Simulation summary

CuI (space group P-3m1), (10-10) surface, ending in CuI over CuI, from the bulk band edges | HSE06 | ionization potential 6.0 eV [expt.: CuI (F-43m): ionisation energy 6 eV (photoemission threshold)]
m-hafnium oxide, calcium–fluorine complex (Ca_Hf–F_O) | PBE0 (remark: at or just beyond a band edge in HSE06) | transition level above valence band (-1/-2) 6.21 eV | transition level below conduction band (-1/-2) 0.24 eV
Zn2WO4 (space group C2/c, monoclinic), cobalt incorporated on the zinc sublattice (Co_Zn), in the growth regime where the defect forms most readily | r2SCAN with HSE06 band edges | formation energy with Fermi level at valence band top (charge +1) 1.13 eV | formation energy with Fermi level at valence band top (charge 0) 1.33 eV | formation energy with Fermi level at valence band top (charge -1) 2.42 eV
hexagonal monocalcium aluminate, neutral vacant calcium site (Va_Ca), Wyckoff position 2b at (1/3, 2/3, 0.57), in the Ca-rich limit | r2SCAN | defect formation energy 10.3 eV
stannite-type CuZn2GaS4, nitrogen incorporated on the sulfur sublattice (N_S) | r2SCAN with HSE06 band edges (remark: further charges may be stable) | emission width at 300 K (electron capture at charge 0) 0.27 eV
cassiterite (tin dioxide), fluorine–fluorine complex (F_O–F_O) | r2SCAN | lowest energy found relative to the nearest pair (charge +2, 4.12 Å apart) 0.24 eV | lowest energy found relative to the nearest pair (charge +2, 4.13 Å apart) 0.28 eV | lowest energy found relative to the nearest pair (charge +2, 4.71 Å apart) 0.04 eV | lowest energy found relative to the nearest pair (charge +2, 4.76 Å apart) -0.02 eV
W3Mo (space group Fm-3m), (110) surface, ending in W3Mo over W3Mo | r2SCAN | outer atoms move out from slab middle (W) -0.09 Å | outer atoms move out from slab middle (Mo) -0.06 Å
YbPdIn2 (space group Cmcm), dilute Cu solute | r2SCAN (remark: it replaces Pd; with a chemical potential of -1.17 eV for the replaced atom) | heat of solution from its element 0.06 eV